According to transition-state theory on r2SCAN+rVV10, the reaction Si-O + HF → Si-F + H-O of one molecule with one Si-O bond in densified non-crystalline SiO2 (at one 1.65 Å bond picked for a low transition state, with the attacked Si bonded to 4 O, and the leaving O to 2 Si at an angle of 123° to the bond) (remark: not checked against measurements; the glass is a bond-switching model; may be several orders of magnitude too high; no tunnelling or back reaction) has a log10 of the rate constant in s⁻¹ (once the molecule is beside the bond, 25 °C) of 3.8 and a log10 of the rate per bond in s⁻¹ (in equilibrium with the gas at 1 bar, 25 °C) of 1.8. At the transition-state theory on r2SCAN+rVV10 level, the reaction Si-O + H2O → Si-OH + H-O of one molecule with one Si-O bond in Y2Si2O7 glass (at one 1.64 Å bond picked as typical, with the attacked Si bonded to 4 O, and the leaving O to 1 Si and 2 Y at angles of 97° and 124° to the bond) (remark: not checked against measurements; a learned potential made the glass; other bonds change too; the search is unsure in glasses with a metal; the highest of 2 saddles; includes the molecule's move from another atom, where it may react more easily; a higher saddle may lie on the way; no tunnelling or back reaction) shows a log10 of the rate constant in s⁻¹ (once the molecule is beside the bond, 400 °C) of 2.6 and a log10 of the rate constant in s⁻¹ (once the molecule is beside the bond, 900 °C) of 7.2.